First-principles data

Te4Sb3AsCl4 (Cm) / rVV10 / calculated bandgap: 0.58 eV
NbTeS4 (C2/m) / r2SCAN+D3(BJ) (remark: doubtful: two programs disagree under rVV10) / mean nearest-neighbour (NN) distance of tellurium for a coordination number of 2: 2.628 Å
Zr8AgAuGa2 (P422) / r2SCAN+SOC / formation enthalpy: -0.37 eV atom⁻¹
Mg4ZnSe5 (I-4m2) / SevenNet-l3i5 (machine-learned potential) / V/N: 26.4 Å³/atom
K2Li2TiS4 (C222) / r²SCAN / V/N: 24.2 Å³/atom
YPb2NbO6 (C2/m) / LDA / V/N: 13.9 Å³/atom
In2GaBSb4 (Pmm2) / PET-OMAD-S (machine-learned potential) / elastic-constant Debye temperature TD: 220.0 K
Ga2AsSb (Cm) / r²SCAN / unit-cell parameter a: 13.81 Å / b: 4.176 Å / unit cell dimension c: 7.231 Å / volumetric mass density: 5.436 g/cc / mean nearest-neighbour distance: 2.507 Å / interaxial angle β in the conventional cell: 100.1 degrees
Y2Ir2In (Immm) / LDA / V/N: 20.5 Å³/atom
Mg2ScPb (P4/mmm), keeping the Mg2ScSn lattice / HSE06 / density of electronic states g(E) within roughly 0.2 eV on either side of the Fermi level: 0.300 states/eV per atom / average vF: 7.817 10⁵ m/s
Ca2CuInS4 (I-42m) / r²SCAN / V/N: 25.8 Å³/atom
InGa5P5Sb (P3m1) / GFN1-xTB (tight binding) / V/N: 23.8 Å³/atom